Simulation summary

## amorphous InGaZnO4, 9 O atoms (those within 4 Å of the defect) at interstitial H (charge -1; as H on metal; nearest metals In at 1.9 Å, In at 2.0 Å, Ga at 3.2 Å, Ga at 3.3 Å and Ga at 3.4 Å)
r2SCAN results
remark: not checked against measurements; a learned potential made the glass; usually not the lowest form at this charge; includes a lasting rearrangement of the glass; without the cell's charged background, about 0.2 eV higher per unit of positive charge
mean initial-state O 1s binding-energy shift (relative to the same atoms without the defect): -0.11 eV

## a-InGaZnO (In:Ga:Zn = 3:1:2), 96 O atoms, non-defective cell, melt-quench realization 3
r2SCAN results
remark: not checked against measurements; a learned potential made the glass
mean initial-state O 1s binding-energy shift (of the 3 bonded to 1 Ga and 3 Zn, relative to the mean of all): 0.00 eV
mean initial-state O 1s binding-energy shift (of the 10 bonded to 2 In and 1 Ga, relative to the mean of all): -0.01 eV
mean initial-state O 1s binding-energy shift (of the 4 bonded to 2 In, 1 Ga and 1 Zn, relative to the mean of all): 0.20 eV
mean initial-state O 1s binding-energy shift (of the 7 bonded to 2 In and 1 Zn, relative to the mean of all): -0.22 eV
mean initial-state O 1s binding-energy shift (of the 8 bonded to 2 In and 2 Zn, relative to the mean of all): -0.02 eV
mean initial-state O 1s binding-energy shift (of the 6 bonded to 3 In, relative to the mean of all): -0.26 eV

## a-InGaZnO (In:Ga:Zn = 3:2:1), 13 O atoms (those within 4 Å of the defect) at an O vacancy (charge 0; the missing O was bonded to 2 In and 1 Ga; nearest metals In at 1.8 Å, In at 2.3 Å, Ga at 2.6 Å, Ga at 3.0 Å and Ga at 3.3 Å)
r2SCAN results
remark: not checked against measurements; a learned potential made the glass; it may ionize in a larger cell
mean initial-state O 1s binding-energy shift (relative to the same atoms without the defect): 0.00 eV

## a-InGaZnO (In:Ga:Zn = 5:1:6), 9 O atoms (those within 4 Å of the defect) at an O vacancy (charge 0; the missing O was bonded to 1 In, 1 Ga and 1 Zn; nearest metals Zn at 1.5 Å, Ga at 1.7 Å, In at 2.7 Å, Zn at 3.2 Å and Zn at 3.4 Å)
r2SCAN results
remark: not checked against measurements; a learned potential made the glass; it may ionize in a larger cell
mean initial-state O 1s binding-energy shift (relative to the same atoms without the defect): -0.18 eV

## a-InGaZnO (In:Ga:Zn = 5:1:3), 11 O atoms (those within 4 Å of the defect) at an O vacancy (charge +2; the missing O was bonded to 1 In, 1 Ga and 2 Zn; nearest metals Zn at 2.0 Å, Zn at 2.3 Å, In at 2.6 Å, Ga at 2.9 Å and Ga at 3.2 Å)
r2SCAN results
remark: not checked against measurements; a learned potential made the glass; includes a lasting rearrangement of the glass; without the cell's charged background, about 0.2 eV higher per unit of positive charge
mean initial-state O 1s binding-energy shift (relative to the same atoms without the defect): -0.06 eV

## a-InGaZnO (In:Ga:Zn = 4:1:1), 12 O atoms (those within 4 Å of the defect) at an O vacancy holding one H (charge -1; as H on metal; the missing O was bonded to 4 In; nearest metals In at 1.8 Å, In at 2.0 Å, In at 2.6 Å, In at 2.8 Å and In at 3.4 Å)
r2SCAN results
remark: not checked against measurements; a learned potential made the glass; it may ionize in a larger cell; metals trap two of the electrons, and in HSE06 such forms are almost never as stable as charge +1; without the cell's charged background, about 0.2 eV higher per unit of positive charge
mean initial-state O 1s binding-energy shift (relative to the same atoms without the defect): 0.07 eV

## amorphous In-Ga-Zn oxide (In:Ga:Zn = 3:1:1), 12 O atoms (those within 4 Å of the defect) at an O vacancy (charge 0; the missing O was bonded to 1 In and 2 Ga; nearest metals Ga at 1.6 Å, In at 1.7 Å, Ga at 2.4 Å, Zn at 2.6 Å and In at 3.4 Å)
r2SCAN results
remark: not checked against measurements; a learned potential made the glass
mean initial-state O 1s binding-energy shift (relative to the same atoms without the defect): 0.00 eV

## In-Zn-O in the amorphous phase (In:Zn at. ratio 1:1), 12 O atoms (those within 4 Å of the defect) at an O vacancy (charge +2; the missing O was bonded to 4 In; nearest metals In at 2.3 Å, In at 2.3 Å, In at 2.3 Å, In at 2.5 Å and In at 3.3 Å)
r2SCAN results
remark: not checked against measurements; a learned potential made the glass; the structure isn't a minimum in HSE06; includes a lasting rearrangement of the glass; without the cell's charged background, about 0.2 eV higher per unit of positive charge
mean initial-state O 1s binding-energy shift (relative to the same atoms without the defect): 0.04 eV

## In-Zn-O in the amorphous phase (In:Zn at. ratio 1:2), 12 O atoms (those within 4 Å of the defect) at an O vacancy holding one H (charge +1; as H on metal; the missing O was bonded to 1 In and 2 Zn; nearest metals Zn at 1.9 Å, In at 2.0 Å, Zn at 2.0 Å, In at 3.2 Å and Zn at 3.3 Å)
r2SCAN results
remark: not checked against measurements; a learned potential made the glass; without the cell's charged background, about 0.2 eV higher per unit of positive charge
mean initial-state O 1s binding-energy shift (relative to the same atoms without the defect): 0.13 eV

## amorphous Ga2O3, 14 O atoms (those within 4 Å of the defect) at an O vacancy (charge +2; the missing O was bonded to 3 Ga; nearest metals Ga at 2.6 Å, Ga at 2.8 Å, Ga at 2.8 Å, Ga at 3.0 Å and Ga at 3.2 Å)
r2SCAN results
remark: not checked against measurements; a learned potential made the glass; without the cell's charged background, about 0.2 eV higher per unit of positive charge
mean initial-state O 1s binding-energy shift (relative to the same atoms without the defect): 0.15 eV

## a-InGaZnO (In:Ga:Zn = 2:2:1), 12 O atoms (those within 4 Å of the defect) at interstitial H (charge -1; as H on metal; nearest metals Zn at 1.7 Å, Ga at 1.7 Å, Ga at 3.1 Å, Ga at 3.4 Å and Zn at 3.5 Å)
r2SCAN results
remark: not checked against measurements; a learned potential made the glass; usually not the lowest form at this charge; without the cell's charged background, about 0.2 eV higher per unit of positive charge
mean initial-state O 1s binding-energy shift (relative to the same atoms without the defect): 0.03 eV

## amorphous In-Ga-Zn oxide (In:Ga:Zn = 1:3:6), 13 O atoms (those within 4 Å of the defect) at an O vacancy (charge 0; the missing O was bonded to 1 In and 2 Zn; nearest metals Zn at 1.6 Å, Zn at 1.7 Å, In at 1.9 Å, Zn at 3.0 Å and Zn at 3.0 Å)
r2SCAN results
remark: not checked against measurements; a learned potential made the glass
mean initial-state O 1s binding-energy shift (relative to the same atoms without the defect): 0.03 eV

## a-InGaZnO (In:Ga:Zn = 2:1:1), 18 O atoms (those within 4 Å of the defect) at an O vacancy holding one H (charge -1; as H on metal; the missing O was bonded to 1 Ga and 2 Zn; nearest metals Zn at 1.6 Å, Ga at 1.6 Å, Zn at 2.2 Å, Zn at 2.6 Å and In at 3.3 Å)
r2SCAN results
remark: not checked against measurements; a learned potential made the glass; the structure isn't a minimum in HSE06; it may ionize in a larger cell; metals trap two of the electrons, and in HSE06 such forms are almost never as stable as charge +1; without the cell's charged background, about 0.2 eV higher per unit of positive charge
mean initial-state O 1s binding-energy shift (relative to the same atoms without the defect): -0.11 eV

## all-amorphous ZrO₂-on-SiO₂ stack, model's 46 O atoms bonded to three Zr in the amorphous ZrO2 in a stack
PBEsol on HSE06 geometries results
remark: atoms' shifts narrowly missed their lab check; one small model of the interface
mean initial-state O 1s binding-energy shift (relative to the mean line inside the amorphous ZrO2): -0.05 eV
lowest initial-state O 1s binding-energy shift (relative to the mean line inside the amorphous ZrO2): -0.39 eV
highest initial-state O 1s binding-energy shift (relative to the mean line inside the amorphous ZrO2): 0.39 eV

## Ga-Zn-O in the amorphous phase (Ga:Zn at. ratio 2:1), 21 non-hydroxyl O atoms (those within 4 Å of the defect) at an O vacancy holding two H (charge +2; as one H on metal and a hydroxyl; the missing O was bonded to 3 Ga; nearest metals Ga at 1.6 Å, Ga at 2.0 Å, Ga at 2.3 Å, Zn at 3.1 Å and Ga at 3.2 Å)
r2SCAN results
remark: not checked against measurements; a learned potential made the glass; without the cell's charged background, about 0.2 eV higher per unit of positive charge
mean initial-state O 1s binding-energy shift (relative to the same atoms without the defect): 0.34 eV

## a-InGaZnO (In:Ga:Zn = 2:1:3), 12 O atoms (those within 4 Å of the defect) at an O vacancy (charge +2; the missing O was bonded to 2 In and 1 Zn; nearest metals Zn at 2.1 Å, In at 2.2 Å, In at 2.3 Å, In at 3.3 Å and Zn at 3.5 Å)
r2SCAN results
remark: not checked against measurements; a learned potential made the glass; without the cell's charged background, about 0.2 eV higher per unit of positive charge
mean initial-state O 1s binding-energy shift (relative to the same atoms without the defect): 0.28 eV

## amorphous Ga-Zn oxide (Ga:Zn = 1:2), 10 O atoms (those within 4 Å of the defect) at interstitial H (charge -1; as H on metal; nearest metals Zn at 1.6 Å, Zn at 1.6 Å, Zn at 2.6 Å, Zn at 2.8 Å and Zn at 3.5 Å)
r2SCAN results
remark: not checked against measurements; a learned potential made the glass; usually not the lowest form at this charge; includes a lasting rearrangement of the glass; without the cell's charged background, about 0.2 eV higher per unit of positive charge
mean initial-state O 1s binding-energy shift (relative to the same atoms without the defect): -0.20 eV

## Ga-Zn-O in the amorphous phase (Ga:Zn at. ratio 5:1), 14 O atoms (those within 4 Å of the defect) at an O vacancy (charge +2; the missing O was bonded to 4 Ga; nearest metals Ga at 1.9 Å, Ga at 2.1 Å, Ga at 2.2 Å, Ga at 2.4 Å and Ga at 3.6 Å)
r2SCAN results
remark: not checked against measurements; a learned potential made the glass; without the cell's charged background, about 0.2 eV higher per unit of positive charge
mean initial-state O 1s binding-energy shift (relative to the same atoms without the defect): 0.32 eV

## a-InGaZnO (In:Ga:Zn = 10:1:1), 13 O atoms (those within 4 Å of the defect) at interstitial H (charge -1; as H on metal; nearest metals In at 1.9 Å, In at 2.3 Å, In at 2.9 Å, Ga at 3.1 Å and Ga at 3.4 Å)
r2SCAN results
remark: not checked against measurements; a learned potential made the glass; usually not the lowest form at this charge; without the cell's charged background, about 0.2 eV higher per unit of positive charge
mean initial-state O 1s binding-energy shift (relative to the same atoms without the defect): -0.01 eV

## a-SiO₂ on (010)-oriented β-Ga₂O₃, model's 15 O atoms bonded to two Ga and one Si in the amorphous SiO2 in a stack
PBEsol on HSE06 geometries results
remark: atoms' shifts narrowly missed their lab check; one small model of the interface; includes this model's interface dipole
mean initial-state O 1s binding-energy shift (relative to the mean line inside the β-Ga2O3): 0.48 eV
lowest initial-state O 1s binding-energy shift (relative to the mean line inside the β-Ga2O3): -0.33 eV
highest initial-state O 1s binding-energy shift (relative to the mean line inside the β-Ga2O3): 1.11 eV

## a-InGaZnO (In:Ga:Zn = 1:3:2), 12 O atoms (those within 4 Å of the defect) at an O vacancy (charge 0; the missing O was bonded to 3 In and 1 Ga; nearest metals Ga at 1.7 Å, In at 2.2 Å, In at 2.5 Å, In at 2.6 Å and Zn at 3.1 Å)
r2SCAN results
remark: not checked against measurements; a learned potential made the glass
mean initial-state O 1s binding-energy shift (relative to the same atoms without the defect): 0.07 eV

## amorphous HfO₂ sandwiched between W(110) electrodes with 6.2 additional O atoms/nm², model's 3 O atoms bonded to two W and one Hf in the amorphous HfO2 in a stack
PBEsol on r2SCAN geometries results
remark: atoms' shifts narrowly missed their lab check; one small model of the interface; the stack has a lower, rebuilt form; the shift's zero is unsure by a few tenths of an eV
mean initial-state O 1s binding-energy shift (relative to the mean line 3 to 5.5 Å from the metal in the amorphous HfO2): 0.31 eV
lowest initial-state O 1s binding-energy shift (relative to the mean line 3 to 5.5 Å from the metal in the amorphous HfO2): 0.16 eV
highest initial-state O 1s binding-energy shift (relative to the mean line 3 to 5.5 Å from the metal in the amorphous HfO2): 0.39 eV

## all-amorphous HfO₂-on-InGa₃Zn₂O₈ stack, model's 2 O atoms bonded to two Zn, one Hf and one In in the amorphous InGa3Zn2O8 in a stack
PBEsol on HSE06 geometries results
remark: atoms' shifts narrowly missed their lab check; one small model of the interface
mean initial-state O 1s binding-energy shift (relative to the mean line inside the amorphous InGa3Zn2O8): -0.59 eV
lowest initial-state O 1s binding-energy shift (relative to the mean line inside the amorphous InGa3Zn2O8): -0.77 eV
highest initial-state O 1s binding-energy shift (relative to the mean line inside the amorphous InGa3Zn2O8): -0.42 eV

## HfO₂ on InP(001) with In termination, model's 19 O atoms bonded to four Hf in the amorphous HfO2 in a stack
PBEsol on HSE06 geometries results
remark: atoms' shifts narrowly missed their lab check; one small model of the interface
mean initial-state O 1s binding-energy shift (relative to the mean line inside the amorphous HfO2): 0.25 eV
lowest initial-state O 1s binding-energy shift (relative to the mean line inside the amorphous HfO2): -0.46 eV
highest initial-state O 1s binding-energy shift (relative to the mean line inside the amorphous HfO2): 0.68 eV

## amorphous Al₂O₃ layer on the SnO(001) substrate, model's 7 O atoms bonded to two Al in the amorphous Al2O3 in a stack
PBEsol on HSE06+D3(BJ) geometries results
remark: atoms' shifts narrowly missed their lab check; one small model of the interface; includes this model's interface dipole
mean initial-state O 1s binding-energy shift (relative to the mean line inside the SnO): -1.62 eV
lowest initial-state O 1s binding-energy shift (relative to the mean line inside the SnO): -2.36 eV
highest initial-state O 1s binding-energy shift (relative to the mean line inside the SnO): -1.22 eV

## Ga-Zn-O in the amorphous phase (Ga:Zn at. ratio 1:5), 10 non-hydroxyl O atoms (those within 4 Å of the defect) at interstitial H (charge +1; as a hydroxyl; nearest metals Zn at 2.3 Å, Zn at 2.4 Å, Zn at 2.5 Å, Zn at 2.7 Å and Zn at 3.0 Å)
r2SCAN results
remark: not checked against measurements; a learned potential made the glass; without the cell's charged background, about 0.2 eV higher per unit of positive charge
mean initial-state O 1s binding-energy shift (relative to the same atoms without the defect): 0.13 eV

## amorphous In-Ga oxide (In:Ga = 1:1), 12 O atoms (those within 4 Å of the defect) at interstitial H (charge -1; as H on metal; nearest metals In at 1.7 Å, In at 2.0 Å, Ga at 3.2 Å, Ga at 3.5 Å and In at 3.5 Å)
r2SCAN results
remark: not checked against measurements; a learned potential made the glass; usually not the lowest form at this charge; includes a lasting rearrangement of the glass; without the cell's charged background, about 0.2 eV higher per unit of positive charge
mean initial-state O 1s binding-energy shift (relative to the same atoms without the defect): 0.02 eV

## a-InGaZnO (In:Ga:Zn = 1:1:4), 11 O atoms (those within 4 Å of the defect) at an O vacancy (charge +2; the missing O was bonded to 1 Ga and 3 Zn; nearest metals Zn at 1.8 Å, Zn at 2.3 Å, Zn at 2.3 Å, Ga at 2.3 Å and Ga at 3.2 Å)
r2SCAN results
remark: not checked against measurements; a learned potential made the glass; includes a lasting rearrangement of the glass; without the cell's charged background, about 0.2 eV higher per unit of positive charge
mean initial-state O 1s binding-energy shift (relative to the same atoms without the defect): 0.00 eV

## HfO₂/SiO₂ (both amorphous) between (001)-oriented TiN electrodes with O added at an areal density of 1.7 nm⁻², model's 27 O atoms bonded to three Hf in the amorphous HfO2 in a stack
PBEsol on r2SCAN geometries results
remark: atoms' shifts narrowly missed their lab check; one small model of the interface; the shift's zero is unsure by a few tenths of an eV
mean initial-state O 1s binding-energy shift (relative to the mean line 3 to 5.5 Å from the metal in the amorphous HfO2): 0.08 eV
lowest initial-state O 1s binding-energy shift (relative to the mean line 3 to 5.5 Å from the metal in the amorphous HfO2): -0.50 eV
highest initial-state O 1s binding-energy shift (relative to the mean line 3 to 5.5 Å from the metal in the amorphous HfO2): 0.59 eV

## a-InGaZnO (In:Ga:Zn = 4:2:3), 12 O atoms (those within 4 Å of the defect) at an O vacancy (charge 0; the missing O was bonded to 2 In and 2 Zn; nearest metals In at 2.1 Å, Zn at 2.1 Å, Zn at 2.6 Å, In at 3.2 Å and In at 3.5 Å)
r2SCAN results
remark: not checked against measurements; a learned potential made the glass; it may ionize in a larger cell; includes a lasting rearrangement of the glass
mean initial-state O 1s binding-energy shift (relative to the same atoms without the defect): 0.20 eV

## amorphous In-Ga oxide (In:Ga = 1:5), 11 O atoms (those within 4 Å of the defect) at an O vacancy (charge 0; the missing O was bonded to 1 In and 2 Ga; nearest metals In at 1.5 Å, Ga at 1.8 Å, Ga at 2.5 Å, Ga at 3.4 Å and Ga at 3.7 Å)
r2SCAN results
remark: not checked against measurements; a learned potential made the glass
mean initial-state O 1s binding-energy shift (relative to the same atoms without the defect): -0.09 eV

## a-InGaZnO (In:Ga:Zn = 1:4:1), 102 O atoms, non-defective cell, melt-quench realization 1
r2SCAN results
remark: not checked against measurements; a learned potential made the glass
mean initial-state O 1s binding-energy shift (of the 4 bonded to 1 In, 2 Ga and 1 Zn, relative to the mean of all): 0.30 eV
mean initial-state O 1s binding-energy shift (of the 3 bonded to 1 In and 3 Ga, relative to the mean of all): 0.30 eV
mean initial-state O 1s binding-energy shift (of the 7 bonded to 1 In, 1 Ga and 1 Zn, relative to the mean of all): -0.25 eV
mean initial-state O 1s binding-energy shift (of the 3 bonded to 1 In, 1 Ga and 2 Zn, relative to the mean of all): 0.10 eV